Simulation summary

r2SCAN+rVV10 run on NiC2O4 (P21/c) finished: mean atomic volume = 9.5 Å³ per atom
DFT (r2SCAN) run on triclinic Zn₈CrTa₁₅N₃₂ (P1) finished: mass per unit volume = 9.35 g/cm³, energy above the lowest-energy combination of other phases = 51 meV per atom, atomization energy per atom = 6.08 eV per atom
hybrid DFT (HSE06) run on Ag2ZnSiTe3S (Cm) finished: computed minimum direct band gap = 1.07 eV
r2SCAN+rVV10 run on (0001) rhombohedral TbBr surface (R3̄m) finished: surface formation energy = 0.12 J/m2
RPBE run on (112̄1) hexagonal LaNiZn surface (P6̄2m) finished: energy of adsorption of OH (GGA-RPBE) = -1.53 eV, E_ads(Cl) from RPBE = -2.19 eV, Cl adsorption energy minus OH adsorption energy (RPBE) = -0.666 eV
r2SCAN+rVV10 run on Bi2Te3-type In₂Te₃ (R3̄m) finished: computed energy band gap = 0.00 eV; vs experimental value: In2Te3 (defect zincblende, F-43m): band gap = 1.12 eV
r2SCAN+rVV10 run on BaPd3Cu2 (P6/mmm), (20-21) surface finished: work function φ = 3.56 eV
DFT (r2SCAN) run on Li3YPt2 (C2/m) finished: mean atomic volume = 16.8 Å³ per atom
r2SCAN+rVV10 run on rhombohedral Mg₄Rh₃Ag (R3̄m) finished: mass per unit volume = 7.04 g/cm³, energy above the lowest-energy combination of other phases = 3 meV per atom, atomization energy per atom = 3.91 eV per atom, total density of states (TDOS) at EF = 0.36 per eV per atom
DFT (r2SCAN) run on tetragonal Ca₅Si₃ (I4/mcm) finished: rigidity modulus = 31 GPa, Young's modulus of elasticity = 75 GPa
DFT (r2SCAN) run on (010) orthorhombic Ti₃VC₄ surface (Cmmm) finished: surface formation energy = 1.63 J/m2
DFT-PBEsol run on (110) cubic Fe₂VAl surface (Fm3̄m), spin-unpolarized finished: work function φ = 4.80 eV
r2SCAN+rVV10 run on (213) tetragonal Tl₉SbTe₆ surface (I4) finished: surface formation energy = 0.38 J/m2
DFT (r2SCAN) run on MoBe8Si7As12P4 (P1) finished: mean atomic volume = 18.6 Å³ per atom
the study of doping limits (r2SCAN, against HSE06's band edges) run on monoclinic CuGaTeSe (Cc) finished: n-type Fermi-level limit below EC = 0.50 eV, VBM-referenced Fermi energy at the hole-doping limit = -0.25 eV
DFT (r2SCAN) run on HfFeSi (Pnma), no spin finished: computed energy band gap = 0.00 eV
hybrid DFT (HSE06) run on trigonal HfSeS (P3m1) finished: computed energy band gap = 1.30 eV
DFT (r2SCAN) run on cubic Hf₂TcPt (Fm3̄m) finished: magnetization M = 0.00 μB per atom
DFT (r2SCAN) run on tetragonal Mg₄VO₅ (I4/m), start: r²SCAN finished: energy gap Eg of the r²SCAN calculation used as input to G₀W₀ = 2.04 eV
DD-r2SCANH with spin-orbit coupling run on triclinic Ba₄Au₇ScF₃₂ (P1) finished: difference between the lowest direct and fundamental band gaps (E_dir − Eg) in DD-r2SCANH = 0.02 eV
r2SCAN+rVV10 run on monoclinic AgIrS₂ (P2₁/m) finished: magnetization M = 0.00 μB per atom
DFT (r2SCAN) run on orthorhombic Hf₂ZrIrN (Cmcm) finished: rigidity modulus = 92 GPa, Young's modulus of elasticity = 237 GPa
r2SCAN+rVV10 run on monoclinic HgAu₂SnTe₃S (Cm) finished: formation energy = -0.09 eV per atom
the study of doping limits (r2SCAN, against HSE06's band edges) run on monoclinic LiErW₂O₈ (P2/c) finished: n-type Fermi-level limit below EC = 0.77 eV, VBM-referenced Fermi energy at the hole-doping limit = 2.20 eV